Computed values

Compound & Case & Method & Remark & Result \\
\hline
bare W(110) slab & (cyclopentadienyl)tris(dimethylamido)hafnium adsorbed on a full inhibitor layer of trimethoxy(propyl)silane (bound by Si(nPr)(OMe)3 → SiC5H13O2* + CH2O* + ½ H2; 2.0 per nm²), less one molecule per cell,, supercell area of 1.48 nm² & transition-state theory on rev-vdW-DF2//r2SCAN+rVV10 & not checked against measurements; the reference layer relaxed to a lower form; with estimated vibrations & Arrhenius activation energy of molecular desorption at 250 °C 1.64 eV; lg(k$_{des}$/s⁻¹), molecular desorption, T = 150 °C 4.5; lg(k$_{des}$/s⁻¹), molecular desorption, T = 250 °C 8.3; lg(k$_{des}$/s⁻¹), molecular desorption, T = 350 °C 10.8 \\
hydroxylated anatase-phase TiO$_{2}$ (001), terminal OH site density 4.7 per nm² & reaction O-H* + InMe3 → O-InMe2* + CH4 (first ligand exchange), surface supercell of 1.28 nm² & r2SCAN+rVV10 & not checked against measurements; other bonds change too & energy of reaction between isolated reactants and isolated products -2.01 eV; energy change from separated reactants to products still adsorbed on the surface -2.08 eV; energy of desorption of the gaseous product 0.07 eV \\
oxygen vacancy in amorphous mixed Ga–Zn oxide, metal ratio Ga:Zn = 1:2 & S2 (156-atom structural model) & r2SCAN + transition-state theory & a learned potential made the glass; not checked against measurements; corrected for the glass's own relaxation & trap-limited defect diffusivity at 100 °C as log10(D in cm²/s), E$_{F}$ at the CBM, trapping in charge state 0 -26.3; trap-limited defect diffusivity at 200 °C as log10(D in cm²/s), E$_{F}$ at the CBM, trapping in charge state 0 -21.2; trap-limited defect diffusivity at 300 °C as log10(D in cm²/s), E$_{F}$ at the CBM, trapping in charge state 0 -17.9; trap-limited defect diffusivity at 400 °C as log10(D in cm²/s), E$_{F}$ at the CBM, trapping in charge state 0 -15.5 \\
amorphous Ga-Zn oxide (Ga:Zn = 1:1) & O atom (bonded to 1 Ga and 3 Zn; to 1 Ga and 2 Zn without the defect; 3.22 Å from the defect) at an O vacancy holding two H (charge +2; as one H on metal and a hydroxyl; the missing O was bonded to 2 Ga and 2 Zn; nearest metals Ga at 1.8 Å, Zn at 2.6 Å, Zn at 2.9 Å, Ga at 3.0 Å and Zn at 3.1 Å) & LAK on r2SCAN geometries & such values missed their lab check; a learned potential made the glass; the sign means little, as η is near 1 & ¹⁷O C_Q -2.70 MHz \\